DFT results

Crystal & System & Method & Remark & Isotropic ³¹P hyperfine coupling constant [MHz] & b(³¹P) (A∥ = a + 2b) [MHz] \\
\hline
GaP & $\mathrm{S_{P}}$-$\mathrm{Vac_{Ga}}$ associate, charge -1, spin 1/2, about Cs symmetry, nucleus: P with 4 Ga at 2.36 to 2.38 Å, 3.97 Å from the atom with the most spin, mean of 2 alike & r2SCAN on HSE06 geometries & the isotropic part lacks core polarization & 18.6 & 8.75 \\